Simulation summary

At the LDA level, Cs2CaCl2I2 [I4/mmm] (remark: doubtful: it includes the strain energy of another functional's geometry) shows a formation energy of -2.18 eV/atom.

At the r2SCAN level, Pt substituting for Ru in RuSn2 [I4/mcm] (1 in 8) shows a density of states within about 0.4 eV of the Fermi level of 0.543 states/eV per atom.

According to PBEsol+D3(BJ), the (100) facet of AlB₂P₂As [I4̄m2, No. 119] (d_slab = 5.2 Å) (remark: doubtful: the cell's symmetry or starting geometry may have kept it from a lower structure) has a calculated band gap of 0.00 eV.

According to HSE06, Zn₃Mg₂S₅ [C2, No. 5] has a density of 3.198 g/cm³, a mean distance to the nearest neighbour of 2.372 Å, a lattice constant a of 12.32 Å, a lattice constant b of 5.525 Å, a lattice constant c of 8.715 Å and a β of the conventional cell of 134.9 °.

According to r2SCAN, Be substituting for S in orthorhombic InS [Pnnm] (1 in 16) has a substitution energy of 3.48 eV.

At the HSE06 level, the Re_{Ti} defect in rock salt TiN [Fm3̄m, No. 225] (substitution level 1/16) shows a density of states within about 0.4 eV of the Fermi level of 0.333 states/eV per atom.

According to PBEsol, a (11-20) film of LiBr (about 8 Å thick, with I for the outermost Br) has a mean distance to the nearest neighbour of 2.541 Å, a height between the outermost atoms of 7.008 Å and a distance from a replaced site to the nearest atom of the rest of the film of 2.676 Å.

According to PBEsol, the (112̄0) facet of ScRbGeBr₆ [P312, No. 149] (d_slab = 3.5 Å) has an ionization potential of 6.25 eV.

At the HSE06 level, MoAgLiO₄ [I4̄, No. 82] shows a formation energy of -1.67 eV/atom.

At the PBEsol level, Y4Ga3Au [Cm] shows a mean distance from Ga to its 2 nearest neighbours of 2.661 Å and a mean distance from Au to its 2 nearest neighbours of 2.771 Å.

According to r²SCAN+D3(BJ)+SOC, InAuMg₂ [P4/mmm, No. 123] has a density of states within about 0.4 eV of the Fermi level of 0.326 states/eV per atom.

According to HSE06, the Sn_{Ga} defect in Ga₂Ag₂Ca [I4/mmm, No. 139] (substitution level 1/18) has a density of states within about 0.4 eV of the Fermi level of 0.416 states/eV per atom.

At the PBEsol level, the V_{Cu}[0] defect (next to 1 Ag, 3 Au, 2 Cu and 4 Sn) in Sn₂Cu₂Au₃Ag [Pm, No. 6] (32 atoms per supercell, pure elements as reference) shows a formation energy of 0.32 eV.

At the PBEsol level, a (100)-oriented film of MnWTa₂ (slab thickness ca. 9 Å, Miller indices {110} in the underlying cubic lattice, Fe substitution at the outermost Mn positions) shows a work function of 4.68 eV.

At the HSE06 level, the (100) facet of Ga₂In₂S₅Se [C2, No. 5] (d_slab = 13.9 Å) (remark: doubtful: the cells may differ in a second way, such as a distortion that only some of them made, so their differences needn't come from the stated change) shows a surface energy of 0.03 J/m2.

At the r2SCAN level, VRbCl₆ [C2/m, No. 12] shows a formation energy of -1.46 eV/atom.

At the N12 level, Ta5WAl2C4 [P-3m1] shows a density of states within about 0.4 eV of the Fermi level of 0.318 states/eV per atom.

At the rVV10 level, a sheet of H3CdSI3 [P1] (4 layers) (remark: doubtful) shows an ionization potential of 4.36 eV.

According to vdW-DF2, the (112̄0) facet of Al₆NiRh₃ [P3m1, No. 156] (d_slab = 8.2 Å) has a work function of 4.85 eV.

According to r2SCAN, the Te_{P} defect in In₃AgP₂Se₂ [P4̄m2, No. 115] (substitution level 1/8) has a lattice constant a of 4.256 Å, a lattice constant c of 12.25 Å, a mean distance from the doped site to its 4 nearest neighbours of 2.877 Å and a change in volume per atom of 3.145 %.

According to PET-OMat-S (machine-learned potential), the V_{S}[0] defect in shandite Sn₂Co₃S₂ (28 atoms per supercell, pure elements as reference) has a formation energy of 2.38 eV.

At the PET-MAD-S 1.6 (machine-learned potential) level, the V_{In}[0] defect (site 2 of 3) in In₅Sc₃ [Cmmm, No. 65] (32-atom simulation cell, In-rich chemical potentials) shows a formation energy of 1.67 eV.

At the HSE06+D3(BJ) level, orthorhombic HgO shows a calculated widest gap near the Fermi level of 2.446 eV and a calculated gap between filled and empty levels of 2.446 eV. When HgO (Pnma) is measured, the band gap is 2.21 eV (300 K).

At the optPBE-vdW level, Zr₅Ge₃ [Fmmm, No. 69] shows a density of states within about 0.4 eV of the Fermi level of 0.937 states/eV per atom.